Calculated properties

Na3LiC2O6 (Cm) | DFT (PBEsol) (remark: doubtful: the cell and its end members may not have kept one structure) | alloy formation enthalpy from the C2/m parent compounds Na2CO3 and Li2CO3 24.80 meV/atom